Relaxed structures from a DFT study of these cases:
- a C vacancy with added H near the interface of nitrided SiO2 on the polar faces of 4H-SiC
- a C vacancy near the interface of nitrided SiO2 on the polar faces of 4H-SiC

They can include metastable forms and reference structures, such as a clean host or a free molecule. Learned potentials proposed many of the starting structures, and made any amorphous part.

A periodic cell (C82H4N13O62Si122, net moment 1 μB), relaxed in r2SCAN:
283
Lattice="11.0972 0 0 -0.4268 11.089 0 -0.4669 -0.38 26.8402" pbc="T T T"
C 7.987 0.698 0.538
C 2.029 2.056 0.709
C 3.29 7.283 0.688
C 0.211 7.945 0.681
C 10.132 2.936 0.791
C 6.346 6.511 0.752
N 5.009 1.375 0.914
C 1.219 5.057 0.855
N 8.378 8.78 0.879
N 5.41 9.561 0.857
N 2.453 10.246 0.932
N 10.544 10.967 0.889
N 7.099 3.605 0.966
N 4.198 4.282 0.965
N 9.254 5.82 1.002
Si 7.108 10.002 1.246
Si 9.729 1.131 1.3
Si 6.684 1.9 1.344
Si 5.033 7.847 1.272
Si 1.998 8.547 1.322
Si 10.048 9.285 1.288
Si 4.144 10.754 1.349
Si 1.579 0.321 1.351
Si 3.762 2.586 1.353
Si 0.767 3.332 1.416
Si 8.78 4.132 1.427
Si 5.846 4.773 1.432
Si 2.949 5.51 1.419
Si 8.053 7.072 1.401
Si -0.155 6.247 1.46
C 1.579 0.377 3.238
C 9.681 1.13 3.202
C 6.713 1.854 3.235
C 3.717 2.589 3.248
C 5.001 7.766 3.188
C 1.997 8.491 3.217
C 10.127 9.235 3.201
C 7.135 10.023 3.176
C 4.149 10.729 3.236
C 0.749 3.337 3.281
C 8.835 4.085 3.296
C 5.861 4.823 3.299
C 2.888 5.558 3.287
C -0.117 6.284 3.311
C 7.986 7.052 3.276
Si 3.718 8.999 3.845
Si 8.842 10.483 3.84
Si 6.287 0.137 3.863
Si 3.293 0.867 3.872
Si 0.295 1.609 3.862
Si 8.408 2.35 3.887
Si 5.43 3.084 3.895
Si 2.457 3.824 3.906
Si 10.55 4.56 3.92
Si 7.561 5.324 3.921
Si 4.588 6.057 3.9
Si 1.595 6.777 3.895
Si 9.695 7.535 3.902
Si 6.705 8.293 3.854
Si 0.724 9.733 3.856
C 0.286 1.62 5.743
C 3.722 8.994 5.75
C 6.293 0.134 5.76
C 3.296 0.87 5.762
C 8.411 2.349 5.785
C 5.435 3.087 5.787
C 2.451 3.827 5.793
C 10.55 4.571 5.803
C 7.561 5.321 5.803
C 4.586 6.056 5.79
C 1.593 6.776 5.782
C 9.696 7.535 5.792
C 6.702 8.277 5.766
C 0.732 9.732 5.75
C 8.843 10.476 5.751
Si 1.565 0.389 6.332
Si 9.691 1.109 6.388
Si 6.707 1.853 6.417
Si 3.73 2.591 6.407
Si 0.736 3.335 6.401
Si 8.836 4.082 6.41
Si 5.856 4.817 6.421
Si 2.882 5.555 6.413
Si -0.12 6.304 6.413
Si 7.986 7.046 6.418
Si 5.003 7.776 6.411
Si 2.015 8.496 6.38
Si 10.127 9.256 6.407
Si 7.136 9.992 6.403
Si 4.162 10.725 6.364
C 1.553 0.401 8.181
C 4.167 10.718 8.25
C 9.692 1.102 8.275
C 6.7 1.848 8.315
C 3.733 2.589 8.292
C 0.737 3.338 8.287
C 8.831 4.087 8.287
C 5.853 4.811 8.313
C 2.887 5.556 8.297
C -0.117 6.318 8.298
C 7.993 7.042 8.314
C 5.004 7.767 8.307
C 2.021 8.494 8.272
C 10.136 9.262 8.308
C 7.133 9.985 8.304
Si 2.417 10.264 8.71
Si -0.1 -0.1 8.925
Si 7.989 0.62 8.938
Si 4.983 1.334 8.947
Si 2.029 2.073 8.879
Si 10.097 2.836 8.87
Si 7.132 3.578 8.942
Si 1.173 5.093 8.897
Si 9.283 5.807 8.939
Si 6.286 6.536 8.948
Si 8.428 8.769 8.947
Si 5.42 9.483 8.948
Si 4.151 4.312 8.954
Si 3.303 7.276 8.957
Si 0.327 8.04 8.959
H 2.26 10.456 10.155
C 10.091 2.832 10.722
C -0.074 -0.093 10.848
C 7.994 0.615 10.837
C 2.037 2.063 10.752
C 7.133 3.559 10.839
C 1.181 5.103 10.762
C 9.309 5.809 10.844
C 6.307 6.517 10.848
C 8.447 8.773 10.846
C 4.924 1.252 10.853
C 4.159 4.292 10.868
C 3.321 7.236 10.87
C 0.392 8.087 10.879
C 5.417 9.452 10.858
Si 0.73 3.334 11.169
Si 9.719 1.143 11.448
Si 8.872 4.058 11.445
Si 8.017 7.041 11.449
Si 6.672 1.816 11.453
Si 3.701 2.557 11.477
Si 5.876 4.796 11.488
Si 2.861 5.517 11.504
Si -0.068 6.304 11.502
Si 5.021 7.717 11.504
Si 10.165 9.288 11.494
Si 7.128 9.986 11.469
Si 1.576 0.45 11.632
Si 2.15 8.533 11.606
Si 4.039 10.559 11.582
C 0.738 3.319 12.897
C 9.727 1.167 13.345
C 6.68 1.863 13.323
C 8.015 7.049 13.316
C 3.688 2.588 13.396
C 8.906 4.045 13.365
C 5.913 4.815 13.404
C 2.837 5.491 13.446
C 4.986 7.706 13.436
C 10.135 9.309 13.411
C 7.121 9.998 13.36
C -0.111 6.256 13.455
C 1.992 8.463 13.471
C 4.142 10.684 13.456
C 1.572 0.431 13.61
Si 8.406 2.351 13.932
Si 2.217 3.729 13.911
Si -0.37 4.389 13.91
Si 7.669 5.322 13.938
Si 6.267 0.145 13.984
Si 0.345 1.85 13.954
Si 5.426 3.112 14.006
Si 9.692 7.578 13.977
Si 6.716 8.25 13.99
Si 3.71 8.954 14.018
Si 8.818 10.548 13.962
Si 3.337 0.878 14.075
Si 4.566 5.947 14.07
Si 1.577 6.71 14.128
Si 0.731 9.732 14.135
C 0.727 3.333 15.221
H 6.73 8.246 15.472
O 8.4 2.191 15.574
O 7.952 5.446 15.555
O 3.532 8.875 15.643
O 8.576 10.739 15.6
N 6.326 0.405 15.727
O 3.653 0.973 15.697
O 4.564 5.672 15.712
N 9.522 7.763 15.692
N 5.394 3.097 15.769
N 1.632 6.753 15.909
N 0.761 9.399 15.878
Si 7.948 0.755 16.217
Si 5.086 1.463 16.331
H 0.709 3.321 16.31
Si 2.151 8.389 16.347
Si 8.983 6.313 16.453
Si 5.019 4.487 16.748
O 10.342 5.426 16.744
Si -0.61 8.754 16.738
Si 0.603 6.226 17.219
O 6.127 5.159 17.735
O 7.95 0.873 17.797
O 3.915 3.922 17.839
O 8.211 6.781 17.765
O 0.024 7.657 17.768
O 4.948 1.526 17.949
O 2.594 8.358 17.879
O 9.758 9.674 17.853
Si 6.869 6.345 18.541
O 1.159 5.629 18.642
O 5.94 7.664 18.706
O 0.286 0.639 18.839
Si 4.007 2.588 18.771
O 2.532 1.965 18.974
Si 10.012 10.461 19.237
Si 7.629 0.38 19.294
O 6.036 10.333 19.329
Si 2.471 8.83 19.401
O 2.072 10.397 19.381
Si 1.731 0.722 19.577
O 9.008 -0.248 19.816
Si 5.538 8.833 19.757
O 7.435 5.808 19.949
O 3.952 8.779 20.038
O 10.141 6.21 20.136
Si 0.683 6.357 20.053
O 1.436 7.815 20.142
O 7.408 1.726 20.157
O 4.624 2.826 20.236
O -0.374 9.795 20.573
Si 8.803 5.515 20.765
O 8.925 3.887 20.876
O 6.248 8.44 21.149
O 1.427 0.85 21.179
Si 7.919 2.703 21.356
O 1.19 5.615 21.407
Si 5.127 2.617 21.753
Si 0.214 10.661 21.837
O 6.55 3.377 21.925
O 5.427 1.068 22.152
O 8.572 6.134 22.23
O 7.595 10.423 22.172
O 8.66 1.831 22.509
Si 6.609 9.2 22.512
O 10.531 0.035 22.782
O 3.982 3.12 22.762
O 1.266 9.89 22.801
Si 8.977 0.322 23.009
Si 1.293 5.769 23.007
O 5.304 9.801 23.246
O 2.349 6.913 23.439
Si 5.277 0.23 23.529
Si 7.727 6.606 23.5
O 7.336 8.16 23.468
O 1.827 4.367 23.58
O 6.394 5.699 23.663
O -0.101 6.127 23.732
O 3.718 0.218 23.873
Si 3.187 3.656 24.051
Si 2.037 10.347 24.159
O 8.63 0.004 24.577
O 4.591 7.311 24.695
O 6.143 0.861 24.768
O 4.204 4.672 24.792
Si 5.299 5.855 24.83
O 8.631 6.526 24.817
Si 2.993 7.515 24.785
O 2.574 9.049 24.933
O 1.502 0.121 25.122
O 2.656 2.519 25.073
Si 10.124 6.046 25.093
O -0.053 2.152 25.201
O 8.268 2.363 25.342
Si 7.601 0.86 25.508
O 9.984 4.462 25.454
Si 1.423 1.644 25.675
Si 9.734 2.905 25.813
O 2.527 6.69 26.112
O -0.286 7.141 26.112
O 6.14 5.858 26.203
H 0.798 4.687 26.605

A periodic cell (C82H4N13O62Si122, charge -1), relaxed in r2SCAN:
283
Lattice="11.0972 0 0 -0.4268 11.089 0 -0.4669 -0.38 26.8402" pbc="T T T"
C 7.992 0.704 0.535
C 2.033 2.063 0.707
C 3.295 7.291 0.688
C 0.215 7.952 0.682
C 10.136 2.942 0.79
C 6.349 6.519 0.753
N 5.014 1.382 0.91
C 1.223 5.063 0.853
N 8.384 8.786 0.877
N 5.415 9.567 0.853
N 2.458 10.253 0.929
N 10.549 10.973 0.887
N 7.104 3.613 0.961
N 4.203 4.289 0.961
N 9.259 5.827 0.998
Si 7.113 10.007 1.248
Si 9.734 1.137 1.302
Si 6.689 1.908 1.345
Si 5.037 7.855 1.276
Si 2.002 8.554 1.325
Si 10.053 9.291 1.293
Si 1.583 0.326 1.354
Si 3.767 2.593 1.354
Si 0.771 3.339 1.418
Si 8.784 4.139 1.43
Si 5.851 4.78 1.434
Si 2.953 5.517 1.421
Si 8.058 7.079 1.403
Si 4.149 10.761 1.351
Si -0.15 6.254 1.463
C 1.585 0.382 3.236
C 9.688 1.136 3.201
C 6.72 1.862 3.231
C 3.723 2.597 3.244
C 5.006 7.773 3.187
C 2.002 8.498 3.216
C 10.133 9.242 3.201
C 7.142 10.029 3.173
C 4.155 10.736 3.232
C 0.753 3.342 3.279
C 8.84 4.091 3.294
C 5.866 4.83 3.296
C 2.893 5.565 3.284
C -0.111 6.291 3.309
C 7.991 7.059 3.275
Si 3.723 9.006 3.849
Si 8.848 10.489 3.845
Si 6.294 0.144 3.863
Si 3.299 0.875 3.873
Si 0.302 1.614 3.868
Si 8.415 2.356 3.89
Si 5.436 3.091 3.896
Si 2.462 3.831 3.908
Si 10.555 4.567 3.922
Si 7.566 5.331 3.924
Si 4.593 6.064 3.903
Si 1.6 6.785 3.899
Si 9.7 7.543 3.907
Si 6.71 8.299 3.859
Si 0.73 9.74 3.862
C 0.296 1.624 5.744
C 3.727 9.001 5.746
C 6.303 0.142 5.752
C 3.304 0.877 5.755
C 8.421 2.354 5.783
C 5.442 3.094 5.782
C 2.456 3.834 5.787
C 10.556 4.578 5.798
C 7.567 5.328 5.801
C 4.59 6.062 5.787
C 1.598 6.783 5.781
C 9.701 7.543 5.792
C 6.707 8.283 5.764
C 0.739 9.738 5.753
C 8.849 10.482 5.752
Si 1.578 0.394 6.344
Si 9.701 1.112 6.398
Si 6.716 1.859 6.419
Si 3.737 2.598 6.408
Si 0.742 3.342 6.404
Si 8.843 4.088 6.414
Si 5.862 4.824 6.426
Si 2.887 5.56 6.417
Si -0.115 6.311 6.419
Si 7.991 7.054 6.424
Si 5.006 7.783 6.417
Si 2.022 8.503 6.389
Si 10.134 9.263 6.418
Si 7.14 9.999 6.41
Si 4.173 10.734 6.362
C 1.575 0.404 8.192
C 4.183 10.731 8.229
C 9.707 1.103 8.28
C 6.711 1.856 8.307
C 3.741 2.598 8.281
C 0.74 3.345 8.279
C 8.837 4.094 8.284
C 5.859 4.82 8.31
C 2.889 5.557 8.292
C -0.113 6.323 8.296
C 7.998 7.051 8.312
C 5.005 7.774 8.303
C 2.028 8.499 8.277
C 10.144 9.269 8.313
C 7.135 9.992 8.303
Si 2.449 10.264 8.712
Si -0.073 -0.097 8.947
Si 7.997 0.624 8.941
Si 2.038 2.09 8.887
Si 10.104 2.84 8.873
Si 7.137 3.585 8.943
Si 1.175 5.098 8.901
Si 9.286 5.813 8.942
Si 4.991 1.346 8.953
Si 4.155 4.316 8.957
Si 6.288 6.547 8.951
Si 3.308 7.271 8.967
Si 0.331 8.043 8.971
Si 8.431 8.781 8.954
Si 5.413 9.493 8.964
H 2.375 10.51 10.161
C 2.034 2.128 10.742
C 10.091 2.837 10.72
C 8.008 0.62 10.834
C 4.931 1.278 10.837
C 7.134 3.57 10.834
C 1.173 5.114 10.763
C 9.303 5.812 10.842
C 6.307 6.536 10.845
C 8.441 8.793 10.848
C 0.01 -0.088 10.864
C 4.166 4.299 10.865
C 3.325 7.19 10.866
C 0.383 8.075 10.883
C 5.347 9.485 10.852
Si 0.727 3.351 11.171
Si 9.754 1.136 11.445
Si 6.661 1.818 11.437
Si 8.867 4.061 11.441
Si 8.016 7.055 11.445
Si 3.711 2.568 11.464
Si 5.876 4.81 11.48
Si 2.863 5.508 11.499
Si -0.074 6.313 11.499
Si 5.003 7.744 11.49
Si 10.183 9.302 11.495
Si 7.078 9.998 11.455
Si 2.177 8.508 11.595
Si 3.756 10.597 11.579
Si 1.75 0.484 11.651
C 0.726 3.321 12.899
C 9.719 1.169 13.34
C 6.665 1.865 13.311
C 8.006 7.056 13.314
C 7.1 10.004 13.348
C 3.679 2.591 13.395
C 8.894 4.047 13.361
C 5.904 4.822 13.398
C 2.827 5.49 13.445
C 4.971 7.713 13.425
C 10.126 9.313 13.414
C -0.126 6.253 13.454
C 1.97 8.444 13.484
C 4.095 10.685 13.461
C 1.554 0.444 13.65
Si 8.392 2.349 13.915
Si 2.207 3.73 13.909
Si -0.382 4.389 13.908
Si 7.658 5.327 13.929
Si 8.801 10.549 13.947
Si 6.227 0.142 13.954
Si 0.335 1.849 13.959
Si 5.415 3.116 13.991
Si 9.684 7.582 13.971
Si 6.698 8.258 13.976
Si 3.687 8.957 14.007
Si 3.317 0.881 14.09
Si 4.555 5.957 14.057
Si 1.562 6.706 14.124
Si 0.724 9.738 14.137
C 0.712 3.342 15.222
H 6.72 8.252 15.459
O 8.386 2.189 15.562
O 7.937 5.449 15.552
O 3.53 8.852 15.642
O 8.557 10.733 15.589
N 6.305 0.407 15.71
O 3.637 1.003 15.718
O 4.563 5.684 15.707
N 9.518 7.758 15.693
N 5.395 3.107 15.762
N 1.616 6.733 15.914
N 0.758 9.39 15.888
Si 7.928 0.752 16.19
Si 5.082 1.474 16.32
H 0.694 3.335 16.312
Si 2.146 8.37 16.334
Si 8.971 6.313 16.447
Si 5.013 4.494 16.732
Si -0.611 8.745 16.737
O 10.319 5.419 16.762
Si 0.587 6.217 17.217
O 6.113 5.16 17.74
O 7.936 0.868 17.776
O 3.907 3.929 17.83
O 8.199 6.783 17.763
O 0.01 7.647 17.779
O 4.963 1.54 17.947
O 2.588 8.333 17.874
O 9.753 9.668 17.854
Si 6.857 6.349 18.533
O 1.145 5.621 18.648
O 5.927 7.668 18.706
O 0.274 0.648 18.836
Si 4.005 2.593 18.753
O 2.532 1.96 18.952
Si 10.001 10.467 19.227
Si 7.618 0.385 19.271
O 6.026 10.337 19.328
Si 2.46 8.824 19.384
O 2.053 10.39 19.356
Si 1.727 0.721 19.555
O 8.997 -0.234 19.806
Si 5.524 8.838 19.75
O 7.421 5.819 19.95
Si 0.671 6.362 20.046
O 3.938 8.789 20.034
O 7.392 1.731 20.139
O 10.129 6.219 20.14
O 1.427 7.819 20.145
O 4.601 2.831 20.231
O -0.388 9.807 20.571
Si 8.791 5.519 20.756
O 8.914 3.889 20.86
O 6.231 8.446 21.147
O 1.437 0.852 21.162
Si 7.905 2.706 21.337
O 1.177 5.621 21.405
Si 5.116 2.623 21.742
Si 0.212 10.675 21.826
O 6.539 3.385 21.908
O 5.425 1.077 22.148
O 8.566 6.122 22.231
O 7.607 10.414 22.166
O 8.639 1.834 22.495
Si 6.608 9.202 22.505
O 10.534 0.067 22.771
O 3.979 3.126 22.76
O 1.258 9.903 22.797
Si 8.974 0.33 22.999
Si 1.285 5.776 23.003
O 5.312 9.813 23.248
O 2.344 6.918 23.436
Si 5.279 0.241 23.527
Si 7.723 6.602 23.498
O 7.329 8.155 23.459
O 1.823 4.374 23.575
O 6.391 5.696 23.665
O -0.106 6.135 23.732
O 3.719 0.224 23.868
Si 3.182 3.663 24.047
Si 2.034 10.356 24.153
O 8.628 0.012 24.567
O 4.588 7.317 24.68
O 6.145 0.873 24.765
O 4.197 4.68 24.789
Si 5.294 5.862 24.829
O 8.628 6.53 24.816
Si 2.991 7.521 24.781
O 2.573 9.056 24.922
O 1.503 0.129 25.119
O 2.655 2.524 25.068
Si 10.122 6.052 25.096
O -0.05 2.16 25.199
O 8.274 2.369 25.338
Si 7.604 0.867 25.507
O 9.985 4.467 25.45
Si 1.424 1.65 25.678
Si 9.737 2.911 25.816
O 2.531 6.7 26.11
O -0.287 7.15 26.111
O 6.136 5.871 26.201
H 0.802 4.693 26.603

A periodic cell (C82H4N13O62Si122, charge -3), relaxed in r2SCAN:
283
Lattice="11.0972 0 0 -0.4268 11.089 0 -0.4669 -0.38 26.8402" pbc="T T T"
C 7.979 0.705 0.538
C 2.02 2.063 0.71
C 3.281 7.293 0.698
C 0.202 7.954 0.689
C 10.122 2.944 0.792
C 6.332 6.522 0.76
N 4.998 1.381 0.912
C 1.208 5.064 0.853
N 8.368 8.788 0.88
N 5.399 9.567 0.859
N 2.443 10.253 0.93
N 10.537 10.974 0.887
N 7.087 3.613 0.959
N 4.187 4.288 0.961
N 9.242 5.829 0.993
Si 9.722 1.136 1.315
Si 5.02 7.857 1.298
Si 1.988 8.555 1.342
Si 10.039 9.293 1.307
Si 7.096 10.007 1.266
Si 1.57 0.326 1.37
Si 6.672 1.907 1.357
Si 3.754 2.592 1.37
Si 0.757 3.34 1.428
Si 8.768 4.141 1.438
Si 5.835 4.78 1.443
Si 2.938 5.518 1.432
Si 8.042 7.08 1.414
Si 4.132 10.76 1.37
Si -0.166 6.255 1.472
C 1.571 0.382 3.242
C 9.673 1.137 3.203
C 6.703 1.86 3.235
C 4.987 7.776 3.198
C 1.986 8.499 3.224
C 10.119 9.243 3.205
C 7.123 10.032 3.18
C 4.136 10.736 3.243
C 3.707 2.594 3.251
C 0.739 3.341 3.28
C 8.823 4.092 3.292
C 5.849 4.832 3.297
C 2.878 5.566 3.285
C -0.127 6.292 3.308
C 7.974 7.061 3.276
Si 6.27 0.143 3.89
Si 3.282 0.872 3.901
Si 0.29 1.611 3.887
Si 8.399 2.357 3.897
Si 5.42 3.092 3.909
Si 2.447 3.831 3.92
Si 10.54 4.566 3.929
Si 7.55 5.332 3.933
Si 4.576 6.066 3.917
Si 1.585 6.786 3.915
Si 9.685 7.543 3.917
Si 6.694 8.301 3.874
Si 3.704 9.01 3.878
Si 0.716 9.742 3.885
Si 8.831 10.491 3.858
C 8.831 10.483 5.75
C 6.27 0.139 5.773
C 3.286 0.875 5.774
C 0.286 1.616 5.753
C 8.402 2.356 5.776
C 5.426 3.096 5.783
C 2.442 3.833 5.787
C 10.539 4.575 5.792
C 7.551 5.33 5.801
C 4.574 6.065 5.79
C 1.582 6.787 5.782
C 9.685 7.542 5.79
C 6.69 8.286 5.768
C 3.707 9.005 5.766
C 0.723 9.738 5.762
Si 1.575 0.377 6.405
Si 9.685 1.116 6.402
Si 6.697 1.858 6.431
Si 3.721 2.596 6.424
Si 0.726 3.337 6.41
Si 8.826 4.087 6.418
Si 5.844 4.826 6.437
Si 2.868 5.562 6.426
Si -0.129 6.308 6.423
Si 7.976 7.057 6.433
Si 4.987 7.789 6.436
Si 2.005 8.515 6.439
Si 10.12 9.265 6.43
Si 7.121 10.004 6.424
Si 4.128 10.728 6.441
C 1.564 0.39 8.236
C 9.68 1.113 8.264
C 6.695 1.862 8.304
C 3.73 2.599 8.281
C 0.725 3.346 8.271
C 8.82 4.095 8.278
C 5.844 4.824 8.312
C 2.875 5.555 8.289
C -0.135 6.312 8.284
C 7.981 7.053 8.311
C 4.989 7.781 8.308
C 2.004 8.494 8.29
C 10.127 9.268 8.306
C 7.122 9.997 8.302
C 4.133 10.727 8.302
Si 7.98 0.632 8.944
Si 2.023 2.082 8.888
Si 10.092 2.842 8.871
Si 7.123 3.587 8.947
Si 1.161 5.096 8.899
Si 9.271 5.813 8.942
Si -0.103 -0.085 8.951
Si 4.98 1.344 8.975
Si 4.138 4.316 8.963
Si 6.269 6.556 8.957
Si 3.279 7.279 8.973
Si 0.316 8.029 8.976
Si 8.42 8.787 8.957
Si 5.398 9.508 8.984
Si 2.39 10.24 9.044
C 2.039 2.123 10.724
C 10.086 2.848 10.714
C -0.082 -0.055 10.825
C 7.988 0.638 10.832
C 4.973 1.328 10.843
C 7.137 3.587 10.834
C 1.165 5.109 10.755
C 9.283 5.807 10.835
C 6.293 6.546 10.845
C 8.436 8.796 10.845
C 4.157 4.307 10.865
C 3.311 7.212 10.854
C 0.333 8.02 10.858
C 5.388 9.497 10.857
Si 0.737 3.335 11.159
Si 9.733 1.141 11.426
Si 6.664 1.839 11.439
Si 8.865 4.069 11.432
Si 8.007 7.063 11.435
Si 1.806 0.365 11.502
Si 3.706 2.56 11.459
Si 5.867 4.82 11.472
Si 2.854 5.532 11.485
Si -0.091 6.309 11.478
Si 4.983 7.77 11.481
Si 2.152 8.607 11.532
Si 10.188 9.312 11.462
Si 7.089 10.007 11.452
Si 3.808 10.623 11.54
H 1.322 9.927 11.748
C 0.737 3.323 12.887
C 9.729 1.178 13.329
C 6.686 1.879 13.32
C 8.013 7.063 13.308
C 3.69 2.599 13.391
C 8.904 4.056 13.356
C 5.909 4.831 13.394
C 2.834 5.493 13.434
C -0.122 6.253 13.444
C 4.979 7.722 13.416
C 10.141 9.318 13.395
C 7.124 10.013 13.352
C 1.983 8.439 13.481
C 4.15 10.706 13.473
C 1.579 0.444 13.642
Si 0.368 1.833 13.928
Si 8.413 2.359 13.908
Si 2.219 3.732 13.894
Si -0.367 4.39 13.893
Si 7.665 5.334 13.915
Si 9.699 7.59 13.947
Si 8.827 10.558 13.932
Si 6.252 0.15 13.959
Si 5.422 3.121 13.977
Si 4.558 5.972 14.039
Si 6.704 8.269 13.964
Si 3.693 8.979 13.969
Si 3.333 0.875 14.06
Si 1.574 6.72 14.092
Si 0.749 9.75 14.095
C 0.724 3.347 15.206
H 6.728 8.255 15.449
O 7.938 5.455 15.547
O 8.418 2.212 15.565
O 3.547 8.863 15.623
O 8.592 10.748 15.588
N 6.346 0.425 15.729
O 3.662 1.01 15.709
O 4.569 5.697 15.701
N 9.532 7.76 15.682
N 5.407 3.117 15.76
N 1.622 6.733 15.904
N 0.765 9.396 15.88
Si 7.966 0.771 16.181
Si 5.102 1.478 16.304
H 0.708 3.344 16.297
Si 2.156 8.378 16.288
Si 8.982 6.318 16.426
Si 5.014 4.5 16.71
Si -0.592 8.745 16.717
O 10.321 5.421 16.77
Si 0.595 6.224 17.195
O 6.108 5.164 17.74
O 7.994 0.886 17.778
O 3.911 3.94 17.826
O 8.211 6.782 17.755
O 0.012 7.646 17.78
O 2.589 8.346 17.846
O 4.976 1.549 17.943
O 9.761 9.659 17.853
Si 6.865 6.353 18.508
O 1.145 5.625 18.643
Si 4.013 2.599 18.732
O 5.942 7.679 18.691
O 0.275 0.651 18.837
O 2.538 1.968 18.955
Si 10.006 10.462 19.215
Si 7.641 0.394 19.253
O 6.042 10.35 19.311
Si 2.467 8.831 19.35
O 2.06 10.398 19.36
Si 1.731 0.727 19.545
Si 5.533 8.851 19.723
O 9.007 -0.238 19.816
O 7.418 5.831 19.94
Si 0.671 6.38 20.023
O 3.947 8.802 20.007
O 7.404 1.731 20.139
O 10.126 6.236 20.142
O 1.442 7.829 20.134
O 4.6 2.837 20.224
O -0.382 9.806 20.568
Si 8.787 5.533 20.744
O 8.911 3.901 20.859
O 6.23 8.462 21.13
O 1.435 0.859 21.157
Si 7.908 2.711 21.331
O 1.166 5.644 21.397
Si 5.113 2.625 21.73
Si 0.211 10.681 21.816
O 6.538 3.384 21.905
O 5.42 1.079 22.142
O 8.553 6.129 22.223
O 7.597 10.427 22.171
O 8.644 1.844 22.493
Si 6.599 9.21 22.492
O 10.529 0.066 22.763
O 3.979 3.126 22.757
O 1.256 9.912 22.794
Si 8.972 0.339 23.001
Si 1.271 5.786 22.994
O 5.299 9.815 23.234
O 2.32 6.931 23.44
O 7.315 8.16 23.447
Si 5.275 0.245 23.521
Si 7.713 6.607 23.492
O 1.821 4.381 23.551
O 6.383 5.7 23.666
O -0.119 6.128 23.732
O 3.715 0.233 23.864
Si 3.173 3.666 24.039
Si 2.029 10.368 24.151
O 8.627 0.019 24.568
O 4.574 7.322 24.654
O 6.145 0.869 24.756
O 4.186 4.687 24.778
Si 5.281 5.87 24.828
O 8.621 6.541 24.807
Si 2.978 7.529 24.783
O 2.57 9.068 24.916
O 1.495 0.141 25.11
O 2.636 2.533 25.057
Si 10.11 6.053 25.101
O -0.061 2.166 25.2
O 8.264 2.368 25.335
O 9.963 4.467 25.443
Si 7.599 0.865 25.518
Si 1.412 1.657 25.688
Si 9.724 2.912 25.825
O 2.53 6.71 26.111
O -0.298 7.152 26.109
O 6.112 5.889 26.2
H 0.789 4.694 26.604
